Computed values

With rev-vdW-DF2//r2SCAN+rVV10, we obtain for the etch step (*Si)GeCl3 + *Ge-Cl → *Si + *Ge + GeCl4(g) (GeCl4 leaving, with a neighbour's Cl; once the site has reacted with 2 Cl2) on Si0.5Ge0.5(100)-(2×1), with one Cl on each dimer atom (at the Ge that starts bonded to Cl at 2.18, Cl at 2.18, Cl at 2.19, Cl at 2.78 and Si at 2.53 Å, whose 2.53 Å bond breaks, 1.22 nm² cell) (remark: r2SCAN+rVV10 missed its lab check on barriers; a higher saddle may lie on the way; includes the strain of a crowded layer; one random arrangement of the alloy; the saddle covers only a later part of the step) a ΔE‡ relative to the initial state of the path of 0.10 eV and an overall Ea (max. rise from any state to a later one, incl. desorption) of 0.26 eV. Calculations on the reaction GaCl3(g) → GaCl2* + Cl* (dissociative adsorption; GaCl2 goes to the N rest atom and Cl to the Al adatom) at an adatom and the nearest rest atom (bare Al and bare N) on Al-adatom-stabilized clean AlN(000-1)-(2×2) surface (lateral cell area of 1.00 nm²) with rev-vdW-DF2//r2SCAN+rVV10 (remark: r2SCAN+rVV10 missed its lab check on barriers) yield an activation energy with respect to the adsorbed reactant of 0.37 eV and an apparent activation energy (TS relative to the separated reactants) of -4.50 eV. With HSE06-D3(BJ)//r2SCAN+rVV10, we obtain for the reaction O-Si(NCO)3* + H2O → O-Si(NCO)2(OH)* + HNCO (co-reactant's ligand exchange; following O-H* + Si(NCO)4 → O-Si(NCO)3* + HNCO; the grafted Si is bonded to one O of the surface) on α-cristobalite SiO2(101) slab with 4.9 single Si–OH groups per square nanometer of surface (lateral cell size 1.63 nm²) (remark: r2SCAN+rVV10 missed its lab check on barriers) a ΔE‡ relative to the adsorbed reactants of 1.12 eV, a ΔE‡ relative to separated reactants of 0.38 eV and a ΔE‡_rev (adsorbed products → TS) of 1.11 eV. With r2SCAN+rVV10, we obtain for the etch step (*N)2SiF2 + FNO(g) → (*N)SiF3 + *N(NO) (FNO breaking the Si-N back bond; once the site has reacted with 1 HF; the site also has a dative bond to *NH2) on (0001)-oriented β-Si3N4 capped with F and NH at respective areal densities of 6.0 and 6.0 per nm² (1.50 nm² slab model) (remark: this method missed its lab check on barriers; a lower path may exist) a reaction barrier measured from the adsorbed initial state of 0.45 eV, an E(TS) − E(separated reactants) of 0.10 eV, a reverse activation energy from an intermediate of 0.12 eV and an overall activation barrier ΔE‡ (largest uphill difference between any state and a subsequent one) of 0.45 eV. With HSE06-D3(BJ)//r2SCAN+rVV10, we obtain for the reaction Si-H* + Cu(acac)2 → Si-Cu(acac)* + Hacac (ligand exchange on a hydrogen-ended surface) on H-passivated Si(100)-(2×1), each dimer atom bonded to one H (lateral cell area of 1.18 nm²) (remark: not checked against measurements; crowded by its periodic images) an activation energy with respect to the adsorbed reactant of 1.42 eV, an apparent activation energy (TS relative to the separated reactants) of 0.56 eV, a ΔE‡_rev (adsorbed products) of 1.00 eV and an effective energy barrier including the desorption step (largest climb from any state to any later state) of 1.42 eV. With ωB97M-V//r2SCAN+rVV10, we obtain for the reaction O-H* + O-TiBr3* → (O)2TiBr2* + HBr (later ligand exchange; following O-H* + TiBr4 → O-TiBr3* + HBr; the grafted Ti is bonded to one O and one OH of the surface) on OH-terminated anatase TiO2(001) with 4.7 terminal OH groups per nm² (lateral cell area of 1.28 nm²) (remark: r2SCAN+rVV10 missed its lab check on barriers) an activation energy of 0.60 eV and a ΔE‡_rev (adsorbed products) of 0.52 eV. With HSE06-D3(BJ)//r2SCAN+rVV10, we obtain for the ligand transfer F* + Sn(acac)2 → acac* + SnF(acac), which hands acac to a top Hf atom (originally bonded to 6 F) on (100) facet of HfF4 (A = 1.52 nm² per surface cell) (remark: r2SCAN+rVV10 missed its lab check on barriers; a lower path may exist; no saddle was found) a reaction barrier with respect to the adsorbed reactant of 0.54 eV. With HSE06-D3(BJ)//r2SCAN+rVV10, we obtain for the etch step (*Ge)SiH(OH)2 + HF(g) + H2O(g) → *GeH + H2O(g) + SiHF(OH)2(g) (HF breaking the last Si-Ge back bond, with H2O as the proton's relay) on slab of Ge(111) whose top-layer atoms are each capped with one H (1.25 nm² slab model) (remark: r2SCAN+rVV10 missed its lab check on barriers) a reaction barrier measured from the adsorbed initial state of 1.15 eV, an E(TS) − E(separated reactants) of 0.07 eV and a ΔE‡_rev (adsorbed products → TS) of 1.76 eV. With RPBE//r2SCAN+rVV10, we obtain for the reaction ZnEt2 → ZnEt* + Et* (dissociative adsorption) on bare Ag(111) (1.15 nm² cell) (remark: r2SCAN+rVV10 missed its lab check on barriers) an activation energy with respect to the adsorbed reactant of 0.28 eV, an apparent activation energy (TS relative to the separated reactants) of 0.82 eV, an activation energy of the reverse reaction of 0.14 eV and an Ea,overall (largest energy increase from any state to a later one) of 0.82 eV. Calculations on the reaction N-H* + GaCl3 → N-GaCl2* + HCl (first ligand exchange) on GaN(10-10) surface with one NH2 bonded to each topmost Ga atom and one H to each topmost N atom (lateral cell size 0.99 nm²) with RPBE//r2SCAN+rVV10 (remark: r2SCAN+rVV10 missed its lab check on barriers) yield a ΔE‡ relative to the adsorbed reactants of 0.56 eV, a ΔE‡ relative to separated reactants of -0.12 eV, a ΔE‡_rev (adsorbed products → TS) of 0.93 eV and an overall Ea (max. rise from any state to a later state, incl. desorption) of 0.91 eV. Calculations on the reaction MoCl5 → MoCl4* + Cl* (dissociative adsorption) on bare Pt(111) (1.07 nm² cell) with r2SCAN+rVV10 (remark: this method missed its lab check on barriers; its electronic state is in doubt) yield an activation energy with respect to the adsorbed reactant of 0.18 eV, an apparent activation energy (TS relative to the separated reactants) of -3.11 eV and an activation energy of the reverse reaction of 0.31 eV. Calculations on the reaction In(CH3)2* → InCH3* + CH3* (decomposition of an adsorbed fragment; the group's CH3 moves to a surface In atom that is three or more bonds from its site, and its In atom bonds to a surface In atom that is bonded to its site) at two bonded surface atoms (In-CH3 and As-In(CH3)2) on otherwise clean InAs(110) (1.57 nm² cell) with RPBE//r2SCAN+rVV10 (remark: r2SCAN+rVV10 missed its lab check on barriers) yield an activation energy of 0.65 eV and an activation energy of the reverse reaction of 0.39 eV. With r2SCAN+rVV10, we obtain for the reaction O-H* + TiCl4 → O-TiCl3* + HCl (first ligand exchange) on amorphous Al2O3 with 7.2 OH per nm² (1.11 nm² cell) (remark: this method missed its lab check on barriers; a lower path may exist; one patch of a glass that a learned potential made; other bonds change too) an activation energy with respect to the adsorbed reactant of 0.68 eV, an apparent activation energy (TS relative to the separated reactants) of -0.92 eV, a ΔE‡_rev (adsorbed products) of 0.27 eV and an effective energy barrier including the desorption step (largest climb from any state to any later state) of 0.68 eV. With r2SCAN+rVV10, we obtain for the reaction SiH4 → SiH3* + H* (dissociative adsorption) on uncovered Re(0001) surface (lateral cell area of 1.05 nm²) (remark: this method missed its lab check on barriers) an activation energy with respect to the adsorbed reactant of 0.07 eV, an apparent activation energy (TS relative to the separated reactants) of -3.06 eV and an activation energy of the reverse reaction of 0.28 eV. With HSE06-D3(BJ)//r2SCAN+rVV10, we obtain for the reaction O-H* + ZrCp(NMe2)3 → O-Zr(C5H5)(NMe2)2* + HNMe2 (first ligand exchange) on hydroxylated m-HfO2 ((-111)) with surface densities of 2.3 terminal OH, 2.3 bridging OH and 2.3 H2O per nm² (lateral cell area of 1.31 nm²) (remark: r2SCAN+rVV10 missed its lab check on barriers) an activation energy with respect to the adsorbed reactant of 0.20 eV, an apparent activation energy (TS relative to the separated reactants) of -1.04 eV and a ΔE‡_rev (adsorbed products) of 0.38 eV. With rev-vdW-DF2//r2SCAN+rVV10, we obtain for the reaction O-H* + O-In(acac)2* → (O)2In(acac)* + Hacac (later ligand exchange; following O-H* + In(acac)3 → O-In(acac)2* + Hacac; the grafted In is bonded to one O and one OH of the surface) on OH-covered bixbyite In2O3(111), bridging OH site density 3.4 per nm² (lateral cell area of 1.78 nm²) (remark: r2SCAN+rVV10 missed its lab check on barriers; a higher saddle may lie on the way; may be largely strain) an activation energy of 1.96 eV, a ΔE‡_rev (adsorbed products) of 0.56 eV and an effective energy barrier including the desorption step (largest climb from any state to any later state) of 2.17 eV. Calculations on the etch step (*C)3CF + F(g) → (*C)2CF2 + *C• (F• breaking the C-C back bond) on diamond(111), with one F on each top C atom (0.88 nm² cell) with HSE06-D3(BJ)//r2SCAN+rVV10 with a ωB97M-V cluster correction (remark: r2SCAN+rVV10 missed its lab check on barriers; semilocal DFT tends to lower or remove radicals' barriers) yield a reaction barrier with respect to the adsorbed reactant of 6.18 eV and an energy of the transition state relative to the isolated reactants of 6.16 eV. With r2SCAN+rVV10, we obtain for the reaction O-H* + O-AlEt2* → (O)2AlEt* + C2H6 (later ligand exchange; following O-H* + AlEt3 → O-AlEt2* + C2H6; the grafted Al is bonded to one O and one OH of the surface) on hydroxylated h-La2O3(0001) with 10.0 OH/nm² (lateral cell area of 1.20 nm²) (remark: this method missed its lab check on barriers; may be largely strain; other bonds change too) an activation energy of 1.09 eV and a ΔE‡_rev (adsorbed products) of 1.87 eV. Calculations on the reaction F* + H* → HF(g) (recombinative desorption) at the two atoms of one dimer (Ge-F and Sn-H) on otherwise chlorine-covered germanium (001)-(2×1) surface (lateral cell area of 2.56 nm²) with rev-vdW-DF2//r2SCAN+rVV10 (remark: r2SCAN+rVV10 missed its lab check on barriers) yield an activation energy of 1.38 eV and a ΔE‡_rev (adsorbed products) of 1.21 eV. Calculations on the reaction In-O + NH3 → In-NH2 + H-O of one molecule with one In-O bond in non-crystalline InGaZnO4 (for one 2.12 Å bond chosen for a low-energy transition state, attacked In bonded to 6 O, leaving O bonded to 1 Zn and 2 In at 116° and 138° to that bond) with r2SCAN on r2SCAN+rVV10 geometries (remark: barely checked against measurements; a learned potential made the glass; other bonds change too; probably about 0.2 eV too low, to judge by coupled cluster on molecules; the search is unsure in glasses with a metal; includes the molecule's move from another atom, where it may react more easily) yield an activation energy relative to the molecule's lowest-energy state next to the bond of 0.41 eV. With rev-vdW-DF2 on r2SCAN+rVV10 geometries, we obtain for the reaction Si-OH + HBr → Si-Br + H2O of one molecule with one Si-OH bond in amorphous SiO2 with one OH group to six Si (modelled as Si36O75H6) (mean over 3 typical bonds) (remark: barely checked against measurements; the glass is a bond-switching model; probably about 0.2 eV too low, to judge by coupled cluster on molecules; a higher saddle may lie on the way; at some sites a higher saddle may lie on the way) an activation energy relative to the molecule's lowest-energy state next to the bond of 0.99 eV. With r2SCAN+rVV10, we obtain for the etch step SF6(g) → 2 F (each on 1 Ti) + SF4 (on 1 Ti), where the SF4 is held only through its F, with no bond from its S to the surface (SF6 breaking its S-F bond) on bare TiC(100) (1.21 nm² cell) (remark: not checked against measurements; a lower path may exist) a reaction barrier with respect to the adsorbed reactant of 0.34 eV, an energy of the transition state relative to the isolated reactants of 0.04 eV, an activation energy of the reverse reaction of 2.83 eV and an Ea,overall (largest rise from any state to a later one) of 0.34 eV. With HSE06-D3(BJ)//r2SCAN+rVV10, we obtain for the etch step HCl(g) → Cl (on 1 Zn) + H (on 1 S), with the surface's Zn-S parted (HCl splitting its H-Cl bond, starting over Zn and S) on bare zinc-blende ZnS(110) (1.22 nm² slab model) (remark: not checked against measurements; a lower path may exist) a reaction barrier measured from the adsorbed initial state of 0.68 eV, an E(TS) − E(separated reactants) of 0.09 eV and a reverse barrier height of 0.30 eV. With r2SCAN+rVV10, we obtain for the reaction NH3(g) + CH3* → NH2* + CH4(g) (exchange with a surface group; the molecule's H atom bonds to the surface group's C atom, and the rest of the molecule stays on the surface) at a surface In atom on otherwise bare InN(10-10) (neighbouring N capped by H, 1.61 nm² simulation cell) (remark: not checked against measurements; the barrier may be largely the molecule's release from another site) an activation energy with respect to the adsorbed reactant of 1.50 eV, an apparent activation energy (TS relative to the separated reactants) of -0.03 eV and a reverse activation energy from an intermediate of 1.16 eV. With r2SCAN on r2SCAN+rVV10 geometries, we obtain for the reaction Si-O + NH3 → Si-NH2 + H-O of one molecule with one Si-O bond in non-crystalline TiSi2O6 (at the bond site of the lowest-energy saddle point identified) (remark: barely checked against measurements; a learned potential made the glass; probably about 0.2 eV too low, to judge by coupled cluster on molecules; the search is unsure in glasses with a metal; includes the molecule's move from another atom, where it may react more easily) an activation energy relative to the molecule's lowest-energy state next to the bond of 1.05 eV. Calculations on the etch step (*N)(*O)2Si(NH2) + HF(g) → (*O)2SiF(NH2) + *NH (HF breaking the Si-N back bond, with a neighbouring group of the surface as the proton's relay) on amorphous Si2N2O with 1.7 NH2, 3.4 OH and 3.4 NH per nm² (at the Si that starts bonded to O at 1.63, O at 1.64, N at 1.71 and N at 1.72 Å, whose 1.72 Å bond breaks, 1.18 nm² cell) with rev-vdW-DF2//r2SCAN+rVV10 (remark: r2SCAN+rVV10 missed its lab check on barriers; its edge-sharing tetrahedra may be unusually reactive; one patch of a glass that a learned potential made; one site of one small amorphous model; the saddle covers only part of the step; the surface is metastable, as it has a lower form) yield a reaction barrier measured from the adsorbed initial state of 0.60 eV, an E(TS) − E(separated reactants) of -0.34 eV and a reverse activation energy from an intermediate of 0.30 eV.